DFT results

1. gas-phase dissociation SiH3(OMe) → SiH3 + OCH3: ωB97M-V//ωB97X-D3(BJ) (remark: not checked against measurements) bond dissociation energy D_0 4.68 eV
2. gas-phase reaction SbEtCl2 → SbCl2 + Et: a collision-limit estimate on ωB97M-V//PBE0-D3(BJ) (remark: not checked against measurements) upper-limit estimate of log10(k_∞ / s⁻¹) at T = 200 °C -6.1, upper-limit estimate of log10(k_∞ / s⁻¹) at T = 300 °C -1.6, upper-limit estimate of log10(k_∞ / s⁻¹) at T = 400 °C 1.5
3. the first transition state in the aqueous cleavage of the Si-N bond of Si(OH)F2-NHSiH3 (a cluster model of silicon nitride) by H3PO4, 3 further explicit waters, etchant at 1 mol/L, associative path; at this point: Si-O forms: B3LYP-D4/C-PCM Si–N_LG distance (LG: leaving group) 1.709 angstrom, imaginary frequency (absolute value) 116 cm⁻¹, silicon–oxygen separation along the forming bond 2.321 angstrom, ∠(incoming group···central atom–leaving group) 80 °
4. Si₃Ge:C (P-4m2, [C] = 7.5×10²⁰ cm⁻³, 6.25% of Ge sites), ordered alloy, periodic array of neutral dopants, at the undoped r2SCAN lattice, no spin-orbit coupling: TASK on r2SCAN geometries (remark: not checked against measurements) number of free carriers per dopant atom in the host bands 0.00